DFT results

optB88-vdW predicts that orthorhombic Ba2ZnS3 (Pnma) (+1.6% biaxial strain parallel to (001), zero out-of-plane strain) has an electron effective mass m* of 0.59 m₀.
r²SCAN+rVV10 predicts that Sc4Se4TeS (C2/m) (remark: doubtful) has an electron effective mass m* of 0.65 m₀.
GLLB-SC gives trigonal Mg2TiS4 (P-3m1) an electron effective mass m* of 0.70 m₀.
GLLB-SC predicts that trigonal Cd2Zn4S5Te (P3) has an electron effective mass m* of 0.17 m₀.
PBEsol gives SrZrO3 (Pnma) (+3% biaxial strain in the (100) plane, other dimensions held) an electron effective mass m* of 0.66 m₀.
r²SCAN predicts that trigonal ordered CdS0.5Se0.5 (P3m1) (+1.12% shear, axes [11-20] and [1-100]) has an electron effective mass m* of 0.12 m₀.
r²SCAN+D3(BJ) gives triclinic C4Br4S3 (P-1) an electron effective mass m* of 1.48 m₀.
r²SCAN predicts that chalcopyrite MgGeAs2 (P = 2 GPa) has an electron effective mass m* of 0.12 m₀.
mBJ predicts that monoclinic Ag2CdSiS2Se2 (C2) (ε_biax = +0.8% in the (001) plane) has an electron effective mass m* of 0.25 m₀.
PBEsol+SOC predicts that tetragonal EuFCl (P4/nmm) (remark: doubtful: the gap is so narrow that the bands may be inverted) has an electron effective mass m* of 1.07 m₀.
r²SCAN gives orthorhombic RaAg2SiTe4 (I222) (remark: doubtful: the gap is so narrow that the bands may be inverted) an electron effective mass m* of 0.35 m₀.
r²SCAN gives rhombohedral CsICl6 (R-3) (ε_biax = -1.5% in the (0001) plane) (remark: doubtful) an electron effective mass m* of 1.32 m₀.
r²SCAN predicts that monoclinic TlRbLi2TeSe (Pm) (ε_biax = +3% in the (001) plane) has an electron effective mass m* of 0.49 m₀.
SCAN+rVV10 predicts that rhombohedral perovskite KNbO3 (ε_biax = -3% in the (11-20) plane) has an electron effective mass m* of 0.47 m₀.
r²SCAN gives rhombohedral HgMg2S2Se (R3m) an electron effective mass m* of 0.16 m₀.
LAK gives rhombohedral CsRb2Ag3As2 (R-3m) (ε_biax = -4.5% in the (0001) plane) an electron effective mass m* of 0.29 m₀.